Computed values

a (110)-oriented LaTh3Zn2 surface (Fmm2) (film 4.8 angstroms in thickness) was studied in r2SCAN, where its average nearest-neighbour interatomic distance equals 2.932 angstrom, its extent of the slab's atomic coordinates along the surface normal equals 3.412 angstrom and its minimum interatomic distance equals 2.721 angstrom. Within PBE+D3, SnSi3O8 (P2) is found to have a calculated band gap of 3.7 eV. Within PBEsol, a (11-20)-oriented PbSiGe2 surface (R3m) (film 8.3 angstroms in thickness) is found to have an average nearest-neighbour interatomic distance of 2.489 angstrom, an extent of the slab's atomic coordinates along the surface normal of 7.574 angstrom and a minimum interatomic distance of 2.407 angstrom. Niobium replacing tantalum (Nb_Ta) (site 1 of 2) in TaSiC2 (P3m1) ((0001) biaxial strain ε_∥ = +1.5% (ordered-cell indexing), 1 of 8 sublattice sites) was studied in PBE, where its a equals 3.270 angstrom, its lattice parameter c equals 10.91 angstrom, its average bond length at the dopant site (4 nearest neighbors) equals 2.101 angstrom and its lattice volume change on a per-atom basis equals 0.005 %. A freestanding sheet of WMoS3Se (Cm) (2-layer) was studied in r²SCAN+D3(BJ), where its average nearest-neighbour interatomic distance equals 2.422 angstrom, its separation of the outermost nuclei along the surface normal equals 9.586 angstrom and its mean interlayer distance equals 6.317 angstrom. Within PBE, a neutral vacant lead site (Va_Pb) in SnPbSi2Ge4 (I-4) (32 atoms per supercell) is found to have a calculated E_LUMO − E_HOMO of 0.000 eV. Within LDA, a neutral vacant tungsten site (Va_W) (next to 6 S) in W2S3Se (P3m1) (biaxial ε_∥ = +1% on (0001), 24 atoms/cell) (remark: doubtful: the moment doesn't fit the electron count, so bands are partly filled on this k-mesh) is found to have a total spin magnetic moment of the cell of 0.506 μB and a largest atomic spin magnetic moment of 0.043 μB. BPS3O (P1) was studied in PBEsol, where its polycrystalline shear modulus in the Voigt-Reuss-Hill approximation equals 35.52 GPa, its E_Hill equals 83.84 GPa, its maximum phonon frequency at Γ (simulation cell) equals 908.9 cm^-1, its ΔE_mix vs. I-4 BPO4 and I-4 BPS4 equals 100.3 meV/atom, its Poisson's ratio (Voigt–Reuss–Hill average) equals 0.180 and its polycrystalline longitudinal sound velocity equals 5.985 km s⁻¹.